adsorbed Al(CH3)ClF on Al-terminated RuAl(100) by detailed balance with unit sticking on optB88-vdW//rev-vdW-DF2 (remark: the same calculation in rev-vdW-DF2 missed its lab check on binding energies) => log10 of the desorption rate constant in s⁻¹ at 200 °C -6.4, log10 of the desorption rate constant in s⁻¹ at 300 °C -2.1, log10 of the desorption rate constant in s⁻¹ at 400 °C 0.8
free-standing (101) slab of tetragonal (P42/nmc) Hf0.5Zr0.5O2 with 3 cation layers, 3.6 x 3.6 x 5.2 Å reference cell for hkl, interleaved Hf and Zr planes, uncovered surfaces by PBEsol on r2SCAN+rVV10 geometries (remark: not checked against measurements; it may have no barrier to the lower form; only metastable) => γ_surf (mean of both faces) 1.2 J m-2, ΔE vs. bulk monoclinic (P21/c) 673.0 meV per cation, unsigned vacuum potential jump ΔV_vac between opposite faces 0.04 eV